First-principles data

We ran r2SCAN on Ag2HgSnTe4 (Amm2, orthorhombic) and found that its density is 6.362 g/cm³ and its mean distance to the nearest neighbour is 2.767 Å.

When Fe2As2TeSe (P-1, triclinic) is calculated with PET-OMat-S (machine-learned potential), the formation energy is -0.28 eV per atom.